Calculated properties

## gaseous Ru(CO)3(PH3), name: tricarbonyl(phosphine)ruthenium
binary-encounter-Bethe (BEB) theory on G0W0 levels//ωB97X-D3(BJ) results
remark: not checked against measurements
Maxwellian EII rate coefficient at kT_e = 2 eV: 1.1e-15 m³/s
Maxwellian EII rate coefficient at kT_e = 3 eV: 6.5e-15 m³/s
Maxwellian EII rate coefficient at kT_e = 5 eV: 3.3e-14 m³/s
Maxwellian EII rate coefficient at kT_e = 10 eV: 1.5e-13 m³/s

## gaseous FeS2, name: iron disulfide
binary-encounter-Bethe (BEB) theory on G0W0 levels//ωB97X-D3(BJ) results
remark: not checked against measurements; a ground state's spin is unsure; spin-contaminated
Maxwellian EII rate coefficient at kT_e = 2 eV: 4.6e-16 m³/s
Maxwellian EII rate coefficient at kT_e = 3 eV: 3.5e-15 m³/s
Maxwellian EII rate coefficient at kT_e = 5 eV: 2e-14 m³/s
Maxwellian EII rate coefficient at kT_e = 10 eV: 9.3e-14 m³/s

## gaseous SiCl(NH2), name: amidochlorosilicon
binary-encounter-Bethe (BEB) theory on G0W0 levels//ωB97X-D3(BJ) results
remark: not checked against measurements
Maxwellian EII rate coefficient at kT_e = 2 eV: 3.3e-16 m³/s
Maxwellian EII rate coefficient at kT_e = 3 eV: 2.6e-15 m³/s
Maxwellian EII rate coefficient at kT_e = 5 eV: 1.6e-14 m³/s
Maxwellian EII rate coefficient at kT_e = 10 eV: 7.5e-14 m³/s

## gaseous TiI, name: titanium monoiodide
binary-encounter-Bethe (BEB) theory on G0W0 levels//ωB97X-D3(BJ) results
remark: not checked against measurements
Maxwellian EII rate coefficient at kT_e = 2 eV: 1.3e-15 m³/s
Maxwellian EII rate coefficient at kT_e = 3 eV: 7.2e-15 m³/s
Maxwellian EII rate coefficient at kT_e = 5 eV: 3.2e-14 m³/s
Maxwellian EII rate coefficient at kT_e = 10 eV: 1.1e-13 m³/s

## gaseous TiCl4(CO), name: carbonyltetrachlorotitanium
binary-encounter-Bethe (BEB) theory on G0W0 levels//ωB97X-D3(BJ) results
remark: not checked against measurements
Maxwellian EII rate coefficient at kT_e = 2 eV: 2.9e-16 m³/s
Maxwellian EII rate coefficient at kT_e = 3 eV: 3.1e-15 m³/s
Maxwellian EII rate coefficient at kT_e = 5 eV: 2.3e-14 m³/s
Maxwellian EII rate coefficient at kT_e = 10 eV: 1.3e-13 m³/s

## gaseous HfS, name: hafnium monosulfide
binary-encounter-Bethe (BEB) theory on G0W0 levels//ωB97X-D3(BJ) results
remark: not checked against measurements
Maxwellian EII rate coefficient at kT_e = 2 eV: 1.4e-15 m³/s
Maxwellian EII rate coefficient at kT_e = 3 eV: 7.3e-15 m³/s
Maxwellian EII rate coefficient at kT_e = 5 eV: 3.2e-14 m³/s
Maxwellian EII rate coefficient at kT_e = 10 eV: 1.1e-13 m³/s

## gaseous SbMe2(NEtMe), name: (ethylmethylamido)dimethylantimony
binary-encounter-Bethe (BEB) theory on G0W0 levels//ωB97X-D3(BJ) results
remark: not checked against measurements
Maxwellian EII rate coefficient at kT_e = 2 eV: 9.5e-16 m³/s
Maxwellian EII rate coefficient at kT_e = 3 eV: 6.3e-15 m³/s
Maxwellian EII rate coefficient at kT_e = 5 eV: 3.6e-14 m³/s
Maxwellian EII rate coefficient at kT_e = 10 eV: 1.7e-13 m³/s

## gaseous W(NO), name: nitrosyltungsten
binary-encounter-Bethe (BEB) theory on Hartree-Fock orbitals with an ωB97M-V threshold results
remark: not checked against measurements; a ground state's spin is unsure; spin-contaminated
Maxwellian EII rate coefficient at kT_e = 2 eV: 7e-16 m³/s
Maxwellian EII rate coefficient at kT_e = 5 eV: 2e-14 m³/s

## gaseous WClBr, name: bromochlorotungsten
binary-encounter-Bethe (BEB) theory on G0W0 levels//ωB97X-D3(BJ) results
remark: not checked against measurements; a ground state's spin is unsure
Maxwellian EII rate coefficient at kT_e = 2 eV: 6.6e-16 m³/s
Maxwellian EII rate coefficient at kT_e = 3 eV: 4.7e-15 m³/s
Maxwellian EII rate coefficient at kT_e = 5 eV: 2.6e-14 m³/s
Maxwellian EII rate coefficient at kT_e = 10 eV: 1.2e-13 m³/s

## gaseous SiH2FBr, name: bromofluorosilane
binary-encounter-Bethe (BEB) theory on G0W0 levels//ωB97X-D3(BJ) results
remark: not checked against measurements
Maxwellian EII rate coefficient at kT_e = 2 eV: 1.5e-16 m³/s
Maxwellian EII rate coefficient at kT_e = 3 eV: 1.4e-15 m³/s
Maxwellian EII rate coefficient at kT_e = 5 eV: 1.1e-14 m³/s
Maxwellian EII rate coefficient at kT_e = 10 eV: 5.8e-14 m³/s

## gaseous CoMe(CO)2, name: dicarbonyl(methyl)cobalt
binary-encounter-Bethe (BEB) theory on Hartree-Fock orbitals with an ωB97M-V threshold results
remark: not checked against measurements; its ionization threshold is unsure
Maxwellian EII rate coefficient at kT_e = 2 eV: 3.9e-16 m³/s
Maxwellian EII rate coefficient at kT_e = 3 eV: 2.4e-15 m³/s

## gaseous IrMeCl, name: chloro(methyl)iridium
binary-encounter-Bethe (BEB) theory on G0W0 levels//ωB97X-D3(BJ) results
remark: not checked against measurements; a ground state's spin is unsure
Maxwellian EII rate coefficient at kT_e = 2 eV: 6.4e-16 m³/s
Maxwellian EII rate coefficient at kT_e = 3 eV: 4.4e-15 m³/s
Maxwellian EII rate coefficient at kT_e = 5 eV: 2.5e-14 m³/s
Maxwellian EII rate coefficient at kT_e = 10 eV: 1.1e-13 m³/s